amorphous oxide of In and Zn in the atomic ratio 5:1, In atom (bonded to 6 O; 3.09 Å from the defect) at interstitial H (charge -1; as a hydroxyl; nearest metals Zn at 2.5 Å, In at 2.6 Å, In at 2.6 Å, In at 2.7 Å and In at 3.1 Å)
functional: HSE06 on r2SCAN geometries
remark: such values missed their lab check, which had only other elements; a learned potential made the glass; it may ionize in a larger cell; metals trap two of the electrons, and in HSE06 such forms are almost never as stable as charge +1; includes a lasting rearrangement of the glass
quadrupole coupling C_Q of ¹¹⁵In: -301 MHz

amorphous oxide of In and Zn in the atomic ratio 2:1, In atom (bonded to 5 O and 1 H; to 6 O without the defect; 2.20 Å from the defect) at an O vacancy holding one H (charge +1; as H on metal; the missing O was bonded to 4 In; nearest metals In at 2.1 Å, In at 2.2 Å, In at 2.4 Å, In at 2.8 Å and Zn at 3.7 Å)
functional: r2SCAN
remark: such values missed their lab check, which had only other elements; a learned potential made the glass; the structure isn't a minimum in HSE06
quadrupole coupling C_Q of ¹¹⁵In: 297 MHz
field-gradient asymmetry η: 0.84